Calculated properties

DFT (LDA) gives an As_Ge center in GeSi7 (#13) (1 out of 4) (remark: doubtful: it includes the strain energy of another functional's geometry) a ΔE_sub of 0.35 eV. DFT (LDA) gives the (11-20) surface of CuPt-ordered InGaSb2 (R3m) (8.9 Å film) (remark: doubtful: it includes the strain energy of another functional's geometry) a surface energy γ of 0.53 J/m^2. DFT-PBEsol predicts that the (010) surface of Na3ErCl6 (P21/c) (3.6 Å film) has a magnetic moment of 0.30 μB/atom. r²SCAN+rVV10 predicts that Pb substituting for Ga (site 4 of 4) in InGa4Al3Sb8 (R3m) (1 in 16) has a ΔE_sub of 1.31 eV. optB88-vdW gives BaIr2PdGa4 (#166) (remark: doubtful: it includes the strain energy of another functional's geometry) a ΔE_f of -0.47 eV per atom. PET-OMat-S+D3(BJ) (machine-learned potential) gives a neutral Ca vacancy in a sheet of CaPS3 (40-atom cell, from the pure elements) a ΔE_f of 5.93 eV. DFT-HSE06 gives In2Al2BAs4P (#8) a density ρ of 4.692 g/cm3, an average nearest-neighbour interatomic distance of 2.332 Å, a cell length a of 13.04 Å, a length of lattice vector b of 3.927 Å, a length of lattice vector c of 9.811 Å and a lattice angle β of the conventional cell of 118.3 deg. DFT-PBEsol gives a neutral Va_Cs center in CsKSiH6 (#216) (72-atom supercell, elemental reference states) a ΔE_f of 3.47 eV. DFT-r2SCAN gives a P_S center in Li6S2Se (#12) (1 out of 8) a net spin magnetic moment per cell of 0.998 μB and a highest spin magnetic moment among all atomic sites of 0.321 μB. DFT-r2SCAN gives Ba2Au6Tl3In3 (#6) an atomic volume of 25.4 Å^3/atom. SevenNet-0 (machine-learned potential) gives SrPt2In2 (#11) an atomic volume of 24.2 Å^3/atom. DFT-PBEsol gives Zr2GaN (#160) a Debye temperature from elastic wave velocities of 484.5 K.